Computed values

Task: estimate the SevenNet-l3i5 (machine-learned potential) result for TiZrO4 in P-4m2.
Answer: cell volume per atom 10.9 Å3/atom

Q: What does PBEsol give for Co1 Hf1 Si1 in F$\bar{4}$3m (ε$_{biax}$ = -2.25% in the (110) plane)?
A: The calculated E$_{g}$ is 0.00 eV.